formula, symmetry, functional, result
C14H14CdN4S2, "P2_1/c, monoclinic", hybrid DFT (HSE06), calculated least direct gap 4.50 eV; calculated band gap with spin-orbit coupling 4.49 eV
Au3 Bi4 Y3, "I-43d, cubic", hybrid DFT (HSE06), calculated least direct gap 0.91 eV; calculated band gap with spin-orbit coupling 0.54 eV; calculated least direct gap with spin-orbit coupling 0.68 eV
Br6 Sr1 Zn2, "C2/c, monoclinic", hybrid DFT (HSE06), calculated least direct gap 4.71 eV; calculated band gap with spin-orbit coupling 4.62 eV
weberite Na2NiCrF7, -, hybrid DFT (HSE06), calculated least direct gap 5.41 eV